Calculated properties

| Formula | Symmetry | Method | Remark | Result |
|---|---|---|---|---|
| SrGa2O4 | Pnma | HSE06 | without LO-TO splitting | ω_max(Γ) 641 cm-1 |
| AlAuNb4C2 | P-6m2 | HSE06 | - | computed band gap Eg 0.0 eV |
| WInN3 | P2_1/m | PBEsol | - | density 7.422 g/cm^3; nearest-neighbor distance averaged over all atoms 1.931 Å; cell parameter a 5.761 Å; lattice parameter b 3.425 Å; c lattice constant 7.858 Å; cell angle beta (conventional cell) 100.6 deg |
| LaNi4Ag | F-43m | r2SCAN | - | density of states within about 0.2 eV of the Fermi energy 1.079 states/eV per atom; G_VRH 49.11 GPa; Hill Young's modulus EH 131.2 GPa; elastic stiffness c11 188.4 GPa; elastic stiffness c12 104.8 GPa; elastic stiffness c44 54.70 GPa |